First-principles data

With r2SCAN meta-GGA, we obtain for SnZr on top of a-ZrO<sub>2</sub> (remark: a learned potential made the glass) a Φ<sub>m</sub>,vac (separated metal slab) of 3.574 eV and an unrelaxed interfacial separation energy per unit area of 1.836 J/m².

With r2SCAN+rVV10, we obtain for Cd(0001)/HfO<sub>2</sub>(001) (tetragonal zirconia structure) (remark: this method failed a lab check: a work of adhesion's change between two substrates) a work of separation of 0.49 J/m², an interfacial work of adhesion (bounded above by 2γ of the metal) of 0.49 J/m² and a wetting angle of 86 deg.

Calculations on orthorhombic Pb<sub>3</sub>O<sub>4</sub>(100) on a tetragonal SnO<sub>2</sub>(110) substrate with r2SCAN+rVV10 yield a work of separation of 0.74 J/m², a shortest interfacial contact distance of 2.09 Å and an interfacial dipole shift of -0.68 eV.

With r2SCAN+rVV10 with HSE06 band edges, we obtain for a film of orthorhombic Si<sub>2</sub>N<sub>2</sub>O(110) on cubic ZnS(110) a valence band offset of Si<sub>2</sub>N<sub>2</sub>O with respect to ZnS of -0.37 eV and a conduction band offset of Si<sub>2</sub>N<sub>2</sub>O with respect to ZnS of 2.88 eV.